First-principles data

Formula, Symmetry, Functional, Remark, Result
orthorhombic K₂CoF₅, Pmmm, r²SCAN+U shifted to the HSE06 gap, -, refractive index n_a at 589 nm 1.45; b-axis refractive index at 589 nm 1.48; refractive index n_c at 589 nm 1.48
rhombohedral K₂PuNb₃O₁₂, R3̄m, r2SCAN, -, electron eff. mass (ab plane) 1.8 m₀; m_e*[001] 0.95 m₀
cubic CuZr₄Te₈, F4̄3m, r²SCAN+rVV10, -, Cu 3d contribution to N(E_F) in states per eV per Cu atom 0.039; Zr 4d contribution to N(E_F) in states per eV per Zr atom 0.84; Te 5s contribution to N(E_F) in states per eV per Te atom 0.004; Te 5p contribution to N(E_F) in states per eV per Te atom 0.10
orthorhombic Ag₂Zn₄Al₅, Pbam, r2SCAN, -, DOS at the Fermi level 0.27 per eV per atom
NdSm3Cu2O8, P4mm, r2SCAN, -, DOS effective mass m_d* of the conduction band 1.6 m₀; effective density of states in the conduction band at 300 K 5.1e+19 per cm³; CB1–CB2 separation within the CBM spin channel 0.07 eV; hole effective mass 0.50 m₀; hole density-of-states effective mass 1.9 m₀; hole effective density of states (Nv) at 300 K 6.7e+19 per cm³
Ca2Pt3CuSi4, P-4m2, r2SCAN, -, volume 17.1 Å3/atom
trigonal calcium perrhenate (CaRe₂O₈), P3̄m1, r²SCAN+rVV10 shifted to the HSE06 gap, -, refractive index in the long-wavelength limit 1.93; optical permittivity ε_opt 3.71; n at 589 nm 1.97; double refraction at long wavelengths 0.006; optical anisotropy Δn (589 nm) 0.008; V_d 30
monoclinic Rb₃Ce₂ThS₆, C2/m, r²SCAN+rVV10, -, Ce 5d contribution to N(E_F) in states per eV per Ce atom 0.81; Ce 4f contribution to N(E_F) in states per eV per Ce atom 1.93; Th 6d contribution to N(E_F) in states per eV per Th atom 0.80; Th 5f contribution to N(E_F) in states per eV per Th atom 0.25; S 3p contribution to N(E_F) in states per eV per S atom 0.046
tetragonal Mn₂Fe₃Zn, P4/mmm, r2SCAN, "metallic, and in good metals electrons carry most of the heat", K/G 2.06; longitudinal acoustic velocity 5.19 km s⁻¹; sound velocity v_T (shear mode) 2.82 km s⁻¹; v_m 3.14 km s⁻¹; Debye temp. 400 K; lower limit of lattice thermal conductivity 1.1 W/mK
molybdomenite (lead selenite), -, r2SCAN, -, stiffness coefficient c44 12.7 GPa; stiffness coefficient c55 23.3 GPa; stiffness coefficient c66 12.4 GPa; stiffness coefficient c15 4.7 GPa; stiffness coefficient c25 6.5 GPa; stiffness coefficient c35 8.4 GPa
hexagonal TiTaInC, P6̄m2, r2SCAN, -, C_abs/V of a small sphere in water (400–700 nm) 12 μm²/μm³; C_abs/V of a small sphere in water (700–1350 nm) 5.1 μm²/μm³
tetragonal Li₄PaS₅, I4/m, HSE06, -, largest unsigned sphere-projected magnetic moment among sulfur sites 0.19 μB
rhombohedral TiSeS, R3m, HSE06, -, theoretical electronic band gap 0.12 eV
TiMnGe2, Pbam, r2SCAN, -, shortest Ge–Ge distance 2.42 Å; Mn–Ge nearest-neighbor distance 2.42 Å; Ti–Ge nearest-neighbor distance 2.64 Å
tetragonal LiUCl₄, I4₁/a, r²SCAN+U, -, formation energy from the elements -2.21 eV/atom
orthorhombic Ce₂Pt₇Si₄, Pnma, r2SCAN, -, formation energy from the elements -1.07 eV/atom